DFT results

## In$_2$ONF [Ibca]
r²SCAN+rVV10 results
volume per atom: 14 A^3/atom

## Cs$_8$Hf$_2$Zr$_2$Ti$_{11}$GeO$_{35}$Te [P1]
G0W0 with spin-orbit coupling results
computed band gap: 4.7 eV

## PrSiC$_6$ [P6/mmm]
r²SCAN+rVV10 results
density ρ: 4.19 g/cm3
energy relative to the most stable decomposition products: 19 meV per atom
density of states at the Fermi energy: 0.25 per eV per atom

## KCu$_4$TeS$_2$ [P4/mmm]
r²SCAN results
E$_f$: -0.5 eV per atom

## ordered NaSe$_{0.5}$S$_{0.5}$ [P$\bar{3}$m1]
DD-RSH-CAM with spin-orbit coupling results
computed band gap: 2.6 eV

## M'-yttrium tantalate [P2/c], $\mathrm{V_{O}}^{×}$, at the O-rich extreme
HSE06 results
energy of formation: 6.1 eV

## manganese gallium oxide MnGaO$_3$ [C2/m], (100) face, slab: large
the study of adsorption in HSE06+D4 (starting from r²SCAN's structures) results
OH adsorption energy (HSE06+D4): 1.47 eV

## potassium copper tin selenide KCuSnSe$_3$ [C2/c]
HSE06 results
computed band gap: 0.9 eV
experimental value: band gap 1.04 eV

## titanium dioxide (TiO$_2$) [P321]
r²SCAN results
bulk elastic modulus: 217 GPa
experimental value: TiO2 (rutile, P42/mnm): bulk modulus 217.1 GPa

## bismuth indium tantalum oxide Bi$_2$InTaO$_7$ [Imma], (011) face
r²SCAN results
surface formation energy: 0.7 J m⁻²

## Zn$_2$PBr [I$\bar{4}$2d]
HSE06 results
net spin moment: 0.0 μ_B/atom

## titanium gallium antimonide TiGaSb [P4/nmm]
r²SCAN results
remark: the magnetic order is undecided
net spin moment: 0.0 μ_B/atom